First-principles data

monoclinic LaLuTa₂O₈ (space group C2), biaxial ε_∥ = -1.2%, (100) plane by PBEsol -> theoretical smallest direct gap 3.969 eV